Simulation summary

Crystal & Symmetry & System & Method & Remark & Result \\
\hline
scandium aluminum nitride ScAl7N8 & Cm, no. 8 & titanium at the scandium position, alloy with an ordered atomic arrangement & HSE06 & this method missed its lab check on levels & emission FWHM at 300 K for hole capture in charge state 0 0.68 eV \\
4H-SiC & P63mc & Er on Si's site, on the 2a site with 4 C neighbours at a mean 1.88 Å & HSE06 & not checked against measurements & emission linewidth at 300 K for electron capture by the 0 charge state 0.48 eV \\
α-Si3N4 & - & zinc at the silicon position, Wyckoff 6c, CN = 4 (N), d_avg = 1.73 Å & DD-RSH-CAM & - & emission linewidth at 300 K for electron capture by the -1 charge state 0.72 eV \\
wurtzite BeO & P63mc & As on O's site & HSE06 & not checked against measurements & emission linewidth at 300 K for electron capture by the 0 charge state 0.85 eV \\
quartz (SiO2) & P3_221, no. 154 & interstitial potassium atom & DD-RSH-CAM & a lower state may be missing; this method missed its lab check on levels & emission FWHM at 300 K for hole capture in charge state 0 1.22 eV \\
tetragonal TiBaO3 & - & interstitial nickel atom & HSE06 & the perfect host is probably unstable at 0 K; a lower state may be missing; this method missed its lab check on levels & emission FWHM at 300 K for hole capture in charge state +1 0.78 eV \\
Al7BN8 & Cm, no. 8 & vanadium at the aluminum position, ordered compound, not a random alloy, Wyckoff site 4b, 4 × N at d_avg = 1.90 Å & HSE06 & this method missed its lab check on levels & emission linewidth at 300 K for electron capture by the +1 charge state 0.69 eV \\
monoclinic As2Se3 & P2_1/c, no. 14 & molybdenum at the arsenic position, occupying 4e with 3 Se neighbours at an average 2.43 Å & DD-RSH-CAM & a lower state may be missing & emission linewidth at 300 K for electron capture by the +1 charge state 0.35 eV \\
zinc-blende GeSi & F-43m & La on Si's site & HSE06 & not converged with the cell's size; a charge may not be stable; not checked against measurements & emission linewidth at 300 K for electron capture by the 0 charge state 0.28 eV \\
fluorite CaF2 & - & interstitial carbon atom & DD-RSH-CAM & a lower state may be missing; this method missed its lab check on levels & emission FWHM at 300 K for hole capture in charge state +1 1.13 eV \\
gallium phosphide GaP & - & interstitial titanium atom & HSE06 & a lower state may be missing; this method missed its lab check on levels & emission linewidth at 300 K for electron capture by the +2 charge state 0.20 eV \\
hafnium zirconium oxide HfZrO4 & Cmmm, no. 65 & indium at the zirconium position & DD-RSH-CAM & a lower state may be missing; this method missed its lab check on levels & emission linewidth at 300 K for electron capture by the 0 charge state 0.76 eV \\
h-BN & P6_3/mmc, no. 194 & chlorine at the nitrogen position & DD-RSH-CAM & a charge may not be stable & emission linewidth at 300 K for electron capture by the +1 charge state 0.81 eV \\
wurtzite AlN & P63mc & As on N's site & DD-RSH-CAM & - & emission linewidth at 300 K for electron capture by the +1 charge state 0.58 eV \\
aluminum arsenide AlAs & - & titanium at the aluminum position & HSE06 & this method missed its lab check on levels & emission linewidth at 300 K for electron capture by the +1 charge state 0.25 eV \\
c-BAs & - & molybdenum at the boron position & DD-RSH-CAM & - & emission linewidth at 300 K for electron capture by the +1 charge state 0.20 eV \\